Formula & Space group & Case & Functional & Remark & Result \\
\hline
HfBaSi3O9 & P-6c2 & barium vacancy defect (VBa) & r²SCAN with HSE06 band edges & further charges may be stable & emission width at 300 K (electron capture at charge -1) 0.85 eV \\
Sr3Ba2As4 & P2_1/c & barium vacancy defect (VBa), at the defect's most favorable μ limit & r²SCAN+rVV10 with HSE06 band edges & further charges may be stable & formation energy with Fermi level in mid gap 1.66 eV \\
SrB2S4 & R-3 & (01-12) face, terminated by S over SrB, from the bulk band edges & r2SCAN & - & electron affinity 3.46 eV \\
LaAuGe0.25Sn0.75 & P6_3mc & randomly mixed alloy & r2SCAN & - & mixing energy 8.5 meV/atom; interaction parameter 0.136 eV per shared site; density 9.51 g/cm³; volume above Vegard's law 0.1 % \\